Q: What does mBJ give for orthorhombic GaZnNO in No. 29 (ε_[100] = -3%, uniaxial)?
A: The calculated band gap is 2.67 eV.

Q: What does PBEsol give for monoclinic PdNiSr2Se4 in No. 12?
A: The volume is 24.4 Å³ per atom.

Q: What does HSEsol give for trigonal TaMoTiC3 in No. 156 (ε_[0001] = -3%, uniaxial)?
A: The density of states within about 0.2 eV of the Fermi level is 0.261 states/eV per atom.

Task: estimate the HISS result for Zr2La2O7 pyrochlore (biaxially strained by +1% in the (001) plane).
Answer: mean electron mass 0.82 electron masses

Q: What does GFN1-xTB (tight binding) give for monoclinic MoNbSe4 in No. 6?
A: The lowest optical phonon at the zone centre (negative if imaginary) is 92.19 cm⁻¹.

Q: What does PET-OMat-S (machine-learned potential) give for orthorhombic Co2FeB in No. 62?
A: The volume is 9.5 Å³ per atom.

Task: estimate the PBEsol result for orthorhombic TiZrRb4As4 in No. 23.
Answer: lowest optical phonon at the zone centre (negative if imaginary) 50.00 cm⁻¹

Q: What does SCAN+rVV10 give for AlGaNAs in Pmm2?
A: The calculated band gap is 0.00 eV.